formula & symmetry & system & method & density of states within about 0.2 eV of the Fermi energy [states/eV per atom] \\
\hline
Sc$_{3}$Au$_{2}$CuZn$_{3}$(10$\bar{1}$0) & P$\bar{6}$2m & t$_{film}$ = 6.1 Å & PBEsol & 0.938 \\